Simulation summary

compound & space group & case & method & result \\
\hline
YCuMnTe$_3$ & Cmcm & - & rVV10 & N(E) within ~0.4 eV of E$_F$ 0.314 states/eV per atom; spin polarisation in the vicinity of the Fermi level -4.68 %; isotropic shear modulus μ (Hill approximation) 11.36 GPa; E$_{VRH}$ 29.76 GPa; largest on-site spin moment 4.098 Bohr magnetons; Poisson's ratio from the Hill-averaged bulk and shear moduli 0.310 \\
Ti$_4$GaC$_2$S & P$\bar{6}$m2 & neutral antisite S on the C sublattice (S$_{C}$), 32-atom simulation cell & PBEsol & N(E) within ~0.4 eV of E$_F$ 0.346 states/eV per atom \\